With PBEsol+SOC + Landauer transport, we obtain for the Σ57 (774)[1-10] symmetric tilt grain boundary in bcc Ta (remark: the same calculation in r2SCAN missed its lab check) a specific resistance of 0.633 fΩ m², a mean electron reflection probability of 52.6 % and a Landauer conductance per area of 0.8310 ×10¹⁵ S/m².
Calculations on MeCp adsorbed on Rh(211) with r²SCAN+rVV10//rev-vdW-DF2 (remark: the same calculation in rev-vdW-DF2 missed its lab check; the slab's lower magnetic state isn't used) yield a formation energy (against CH4(g) and H2(g)) of 4.39 eV.